We ran DFT (PBE) on RbCuTe (space group P4/nmm) (+1% biaxial strain in the (001) plane) and found that its lattice parameter along the a axis is 4.769 Å, its unit cell dimension c is 8.066 Å, its calculated density is 5.007 g/cm^3, its mean nearest-neighbour distance is 3.031 Å, its shortest center-to-vertex distance in the Cu coordination polyhedron is 2.764 Å and its d$_{max}$ from Cu to its first coordination shell is 2.764 Å.
We ran DFT (PBE) on CoCuAl$_{2}$ (space group P4/mmm, tetragonal) (+1.5% uniaxial strain parallel to [100]) and found that its net spin moment is 0.12 Bohr magnetons per atom.